Crystal; Space group; Case; Method; Result
PrAlO3; R-3c; -; DFT-PBEsol; "density of states N(E) averaged over approximately E_F ± 0.2 eV 1.765 states/eV per atom; electron spin polarization in an energy window around E_F 100 %; maximum local spin moment 1.893 Bohr magnetons"
Al₅P₃BiSb; R3m, no. 160; +1.8% [11̄00]/[0001] shear strain; DFT (LDA); "density of states N(E) averaged over approximately E_F ± 0.2 eV 0.077 states/eV per atom; strain energy 0.742 meV atom⁻¹; σ_shear 0.560 GPa"
NbPd₄; I4/m, no. 87; under biaxial strain of -1.5% in the (001) plane; AM05; "density of states N(E) averaged over approximately E_F ± 0.2 eV 0.797 states/eV per atom; strain energy 4.879 meV atom⁻¹; average in-plane stress (σ_xx + σ_yy)/2 (tensile > 0) -3.575 GPa"
Nb3WCN2; Imm2; -; DFT-PBEsol; "density of states N(E) averaged over approximately E_F ± 0.2 eV 0.365 states/eV per atom; Voigt–Reuss–Hill shear modulus 176.7 GPa; isotropic Young's modulus in the Voigt–Reuss–Hill (VRH) scheme 446.8 GPa; Poisson's ratio from the Hill-averaged bulk and shear moduli 0.264; speed of sound (longitudinal, polycrystalline) 7.321 km/s; v_t (polycrystal) 4.144 km/s"